Crystal; Symmetry; System; measured; Method; Remark; Result
LuTaS2Se2; -; 2D sheet, +0.5% biaxial strain in its plane; -; RPBE; -; "energy relative to the unstrained cell 0.228 meV/atom; mean in-plane stress, positive in tension 0.348 N/m"
Mn; Im-3m; -; Mn (α, I-43m): bulk modulus 120 GPa; GGA-PBE; not the ground state; bulk modulus 238 GPa
tetragonal Ca2ZrPbO6; P4/mmm; -; -; GGA-PBE; -; lowest optical phonon at the zone centre (negative if imaginary) -227.3 cm⁻¹
monoclinic Ca2HfSnO6; C2/m; -; -; r²SCAN; -; volume 12.7 Å³/atom
Na2CuP; Cmcm; +2.4% uniaxial strain along [100], other dimensions held; -; BLYP+D3; -; hole mass (harmonic mean over directions) 0.629 m_e
rhombohedral In5Al2P2As5; R3m; -1% uniaxial strain along [0001]; -; GGA-PBEsol; -; "energy relative to the unstrained cell 0.848 meV/atom; uniaxial stress, positive in tension -1.037 GPa"
hexagonal Be2YN2Cl; P-6m2; -; -; GGA-PBE; doubtful; hole mass (harmonic mean over directions) 1.220 m_e
Cu3Au3Sn2; Amm2; -; -; PET-OMat-S (machine-learned potential); -; volume 17.5 Å³/atom
trigonal InGaSe2; P3m1; -3% uniaxial strain along [11-20]; -; HSE06@PBE; -; calculated band gap 1.19 eV
moncheite (PtTe2); -; +2% biaxial strain in the (10-10) plane, other dimensions held; -; DFT-LDA; -; density of states within about 0.2 eV of the Fermi level 0.431 states/eV per atom
Mg2TeSe; P-6m2; -; -; revTPSS; doubtful; hole mass (harmonic mean over directions) 0.355 m_e
tetragonal CaTiO3; -; -1.2% biaxial strain in the (001) plane; -; rigid-ion Morse (force field); -; "energy relative to the unstrained cell 2.951 meV/atom; mean in-plane stress, positive in tension -3.545 GPa"
tetragonal Li3Ni2O2F3; I4/mmm; -; -; PBE+U; -; net magnetic moment 0.00 μB/atom
Cs2Sn4Cl5Br5; Cm; -; -; HSE06@PBE; -; calculated smallest direct gap 3.892 eV
SnSi; Pmma; -; -; GGA-PBEsol; -; longest distance from Si to its first shell of neighbours 2.591 Å
tetragonal WGeV; I4mm; -; -; GGA-PBE; -; volume 14.7 Å³/atom